We ran PBEsol ΔSCF on r²SCAN+rVV10 geometries on a surface Ga atom (bonded to 3 O, and to F of the adsorbate; 0.1 Å above the adsorbate-free surface's top heavy atom) beside reacted MoF6 (split into F4Mo (on Ga and O) and 2 × F (on Ga)) on bare (010) face of beta-Ga2O3 (areal coverage of 0.73 per square nanometer) (remark: its lab check passed, but had no case like this; the surface is metastable, as it has a lower form; its calibration, in a metal, may not carry over; other products may be lower) and found that its core-level Ga 2p3/2 binding energy (from the vacuum level of the adsorbate-free surface, calibrated to one measured line) is 1122.44 eV.
We ran HSE06 ΔSCF on r²SCAN+rVV10 geometries on a Ga atom (bonded to 2 C, and to N of the surface) of intact adsorbed GaEt3 on bare (0001) face of beta-Si3N4 (areal coverage of 0.67 per square nanometer) (remark: its lab check passed, but had no case like this; the surface is metastable, as it has a lower form; partly dissociated, with a bond stretched by over 18%; its calibration, in a metal, may not carry over; at best metastable, as a reacted form is lower) and found that its core-level Ga 2p3/2 binding energy (from the vacuum level of the adsorbate-free surface, calibrated to one measured line) is 1123.34 eV.
We ran PBEsol ΔSCF on r²SCAN+rVV10 geometries on a surface Ga atom (bonded to 3 N, and to N of the adsorbate; level with the adsorbate-free surface's top heavy atom; Ga-N 1.92 to 1.96 Å, Ga-adsorbate N 1.96 Å) beside intact adsorbed Sn(NMe2)4 on bare GaN (10-10) substrate (areal coverage of 1.01 per square nanometer) (remark: its lab check passed, but had no case like this; its calibration, in a metal, may not carry over) and found that its core-level Ga 2p3/2 binding energy (from the vacuum level of the adsorbate-free surface, calibrated to one measured line) is 1121.85 eV.
We ran r²SCAN ΔSCF on r²SCAN+rVV10 geometries on a Ga atom (in C4H10Ga; bonded to 2 C, and to 2 O of the surface) of reacted GaEt3 (split into C4H10Ga (on O) and C2H5 (on Zn)) on hydroxylated wz-ZnO(0001) (5.6 μ-OH nm⁻²) (areal coverage of 0.92 per square nanometer) (remark: its lab check passed, but had no case like this; the slab has an unscreened polarization field; the slab's own field lowers the top's lines by roughly 0.2 eV against the substrate's; its calibration, in a metal, may not carry over; other products may be lower) and found that its core-level Ga 2p3/2 binding energy (from the vacuum level of the adsorbate-free surface, calibrated to one measured line) is 1119.80 eV.
We ran r²SCAN ΔSCF on r²SCAN+rVV10 geometries on a Ga atom (in C2H5Ga; bonded to C, and to 3 O of the surface) of the adsorbed product of the step O-H* + O-GaEt2* → (O)2GaEt* + C2H6 (earlier: GaEt3 binds at O-H and loses Et as C2H6) on hydroxyl-covered (0001) face of alpha-Al2O3 bearing 15.3 bridged OH groups per square nanometre (areal coverage of 0.73 per square nanometer) (remark: its lab check passed, but had no case like this; its calibration, in a metal, may not carry over; the product may have lower forms) and found that its core-level Ga 2p3/2 binding energy (from the vacuum level of the adsorbate-free surface, calibrated to one measured line) is 1120.99 eV.
We ran HSE06 ΔSCF on r²SCAN+rVV10 geometries on a surface Ga atom (bonded to 3 As, and to F of the adsorbate; 2.7 Å below the adsorbate-free surface's top heavy atom) beside reacted NF3 (split into F2N (on As) and F (on Ga and In)) on bare In0.5Ga0.5As (110) substrate (areal coverage of 0.69 per square nanometer) (remark: its lab check passed, but had no case like this; the alloy is an ordered stand-in; its calibration, in a metal, may not carry over; other products may be lower) and found that its core-level Ga 2p3/2 binding energy (from the vacuum level of the adsorbate-free surface, calibrated to one measured line) is 1122.13 eV.
When a Ga atom (in a molecule with no bond to the surface; bonded to C) of intact adsorbed GaMe on α-cristobalite SiO2(101) with 4.9 single silanols per nm² (coverage 0.61 per nm²) is calculated with r²SCAN ΔSCF on r²SCAN+rVV10 geometries (remark: its lab check passed, but had no case like this; its calibration, in a metal, may not carry over; at best metastable, as a reacted form is lower), the core-level Ga 2p3/2 binding energy (from the vacuum level of the adsorbate-free surface, calibrated to one measured line) is 1122.72 eV.